Calculated properties

Al(C₂H₅)₃F* → Al(C₂H₅)₂F* + C₂H₅* step on Al-terminated D0₂₃ ZrAl₃(110) by rev-vdW-DF2 => Al-C distance in the transition state (breaking bond) 3.85 Å, magnitude of the transition state's imaginary frequency (rigid slab) 49 cm-1, net Bader charge on the adsorbate in the transition state -0.89 e, zero-point correction to the forward barrier 0.01 eV